When Hf2ZrSTe5 (Cm) is calculated with HSE03, the calculated bandgap is 0.00 eV.

We ran PET-OMAD-S (machine-learned potential) on the (110) surface of rock-salt ScN (Fm-3m) (6.4 Å film) and found that its surface energy is 2.72 J/m^2.

We ran DFT (PBEsol) on a neutral vacancy on the Al sublattice (site 3 of 3) in ScGa$_{4}$Al$_{3}$N$_{8}$ (Pm) (supercell of 32 atoms) (remark: doubtful: the cell isn't fully relaxed) and found that its net magnetic moment of the simulation cell (spin only) is 3 Bohr magnetons and its largest local magnetic moment (spin contribution) is 0.456 Bohr magnetons.

We ran DFT (LDA) on a CdHgSTe(11$\bar{2}$0) slab (R3m) (6.6 Å thin film) and found that its electron affinity (EA) is 4.35 eV.

We ran DFT (PBEsol) on AgMg$_{2}$GaS$_{4}$ (Pmn2$_{1}$) (remark: doubtful) and found that its harmonic mean of the directional hole effective masses is 0.779 m₀.

We ran PET-OMat-S+D3(BJ) (machine-learned potential) on Zn at the In position (next to 1 As and 3 P) in In$_{3}$P$_{2}$As (P3m1) (1 of 12 replaced) and found that its ΔE$_{sub}$ is 0.42 eV.

We ran DFT (r2SCAN) on ScNbC$_{2}$ (R$\bar{3}$m) and found that its E$_{form}$ is -0.81 eV atom⁻¹.

When W$_{2}$SSe$_{2}$Te (Cm) is calculated with GLLB-SC, the harmonic mean of the directional hole effective masses is 0.984 m₀.

When neutral antisite Ag on the Al sublattice (next to 12 Al) in AlAg (P4/mmm) (24-atom cell, Ag-rich growth conditions) is calculated with DFT (r2SCAN) (remark: doubtful), the formation enthalpy is 0.29 eV.

When a two-dimensional crystal of TaWS$_{4}$ (Cm) (2-layer stack) is calculated with rVV10, the calculated bandgap is 0.00 eV.

We ran DFT (PBEsol) on a sheet of InGa7Se8 (remark: doubtful: the cell and its end members may not have kept one structure) and found that its E$_{mix}$ (reference: InSe and GaSe sheets of the same type) is 6.826 meV atom⁻¹.

We ran DFT (PBEsol) on a CsKSiF$_{6}$(110) slab (F$\bar{4}$3m) (12.1 Å thin film) and found that its surface energy is 0.12 J/m^2.